Computed values

r²SCAN on r²SCAN+rVV10 geometries run on N in place of O at the 180° domain wall on (110) in polar orthorhombic (Pca21) Hf0.5Zr0.5O2, with the tetragonal pattern reversed and the polar layers in register, cations ordered in planes that alternate along c, charge -1, defect at (0.25, 0.75, 0.25) of the non-polar parent's cell, 3-fold O site, one defect per 74 Å² of wall (remark: not checked against measurements; uncorrected for its images' field, which can attract the wall) finished: E_bind (defect–wall, positive when attractive) = -0.007 eV, abs(E_domain 1 − E_domain 2) of the defect = 0.000 eV
r²SCAN run on a-InGaZnO4 (cooling rate 270 K/ps), O atom (bonded to 1 Ga and 3 Zn; 3.63 Å from the defect) at an O vacancy holding one H (charge -1; as H on metal; the missing O was bonded to 2 In and 1 Ga; nearest metals Zn at 1.7 Å, In at 2.0 Å, In at 2.5 Å, Zn at 3.0 Å and Ga at 3.5 Å) (remark: such values missed their lab check; a learned potential made the glass; it may ionize in a larger cell; metals trap two of the electrons, and in HSE06 such forms are almost never as stable as charge +1) finished: ¹⁷O C_Q = -2.84 MHz, asymmetry η_Q of the quadrupole coupling tensor = 0.73
rev-vdW-DF2 run on gaseous Al(C2H7N)H3 (C2H7N has SMILES CNC), from the crystal with space group P21/c, 4 formula units per primitive cell finished: total dipole moment μ_tot = 5.36 D, lowest harmonic vibrational wavenumber = 114 cm-1, mean Al-N bond length = 2.055 Å
r²SCAN-D4//ωB97X-D3(BJ) run on the gas-phase ion-pair formation e⁻ + GeH2(vinyl) → GeH2⁻ + C2H3⁺ + e⁻ (remark: not checked against measurements) finished: 0 K thermochemical threshold energy = 10.07 eV
optB88-vdW//rev-vdW-DF2 run on loss of one Cl atom from adsorbed SiCl3F to the surface, forming SiCl2F* and Cl*, on Si-terminated CoSi2(111) (remark: not checked against measurements) finished: ΔE_rxn (species adsorbed separately) = -0.66 eV
ωB97M-V/SMD//B3LYP-D4 run on acidic hydrolysis of the SiC or SiCO cluster model Si(OH)3-CH(SiH3)2 at its Si–C bond by H3O⁺ in the aqueous phase, extra explicit H2O: 3, etchant: 1 mol/L, mechanism: dissociative (remark: this method missed its lab check; probably too high, as the hydronium must stay beside the bond) finished: Gibbs free energy of the reactant complex relative to the separated reactants at 25 °C = 30.1 kJ mol⁻¹, ΔG‡ of the first step (H transfer) measured from the separated reactants at 25 °C = 178.1 kJ mol⁻¹, free energy of INT1 (bond still intact) relative to isolated reactants at 25 °C = 154.5 kJ mol⁻¹, Gibbs energy of the second transition state relative to the separated reactants (Si-C breaks, 25 °C) = 162.9 kJ/mol, G_IM2 − ΣG(isolated reactants) at 25 °C (bond-cleaved intermediate with the vacated site unoccupied) = 127.4 kJ mol⁻¹, G_rel of the product complex (25 °C, reference: infinitely separated reactants) = -41.5 kJ mol⁻¹
ωB97M-V//ωB97X-D3(BJ) run on the gas-phase dissociative ionization e⁻ + IrOF4 → IrOF3⁺ + F + 2 e⁻ (remark: not checked against measurements) finished: 0 K thermochemical threshold energy = 13.97 eV
HSE06 on r²SCAN geometries run on amorphous InGaO_x (In/Ga = 1/1), Ga atom (bonded to 5 O; 3.54 Å from the defect) at an O vacancy (charge 0; the missing O was bonded to 2 In and 1 Ga; nearest metals In at 1.8 Å, In at 2.3 Å, Ga at 3.0 Å, Ga at 3.1 Å and Ga at 3.3 Å) (remark: such values missed their lab check; a learned potential made the glass) finished: ⁷¹Ga quadrupole coupling constant (C_Q) = 8.7 MHz
r²SCAN+rVV10//rev-vdW-DF2 run on SiH4/Mo(111) (remark: the same calculation in rev-vdW-DF2 missed its lab check on binding energies; some starts fell apart, so it may be short-lived) finished: harmonic Gibbs free energy of adsorption at 10 Pa and 200 °C = -0.57 eV, harmonic Gibbs free energy of adsorption at 10 Pa and 300 °C = -0.36 eV, harmonic Gibbs free energy of adsorption at 10 Pa and 400 °C = -0.15 eV
rev-vdW-DF2 run on the reaction Al(C2H5)Cl2* → AlCl2* + C2H5* on Al-terminated γ-TiAl(110) (remark: this method puts whole depositions too far uphill) finished: ΔE_rxn (species adsorbed separately) = 0.30 eV
LAK on r²SCAN geometries run on amorphous In-Ga-Zn oxide (In:Ga:Zn = 5:1:6), O atom (neighbours Zn at 2.03 Å (which has 4 O), In at 2.12 Å (6 O), Zn at 2.16 Å (5 O), In at 2.20 Å (5 O); H at 2.27 Å; 2.27 Å from the defect) at interstitial H (charge 0; as H on metal; nearest metals Zn at 1.8 Å, Zn at 1.9 Å, In at 2.1 Å, Zn at 2.1 Å and In at 3.2 Å) (remark: a learned potential made the glass; the structure isn't a minimum in HSE06; this form is never the stable one in HSE06) finished: ¹⁷O isotropic hyperfine coupling constant = -35.0 MHz, smallest-magnitude principal component of the oxygen-17 hyperfine interaction = -14.4 MHz, ¹⁷O hyperfine coupling A_yy (intermediate-magnitude principal value) = -14.7 MHz, ¹⁷O hyperfine principal value (largest in magnitude) = -76.0 MHz
r²SCAN+rVV10 on rescaled rev-vdW-DF2 geometries run on single Pt-for-Mo substitution 4.6 Å deep in the Mo/Si-terminated (110) slab of tetragonal MoSi2 (remark: the same calculation in rev-vdW-DF2 missed its lab check on pure metals) finished: E_f(Pt_Mo) with respect to solid Pt and Mo = 2.12 eV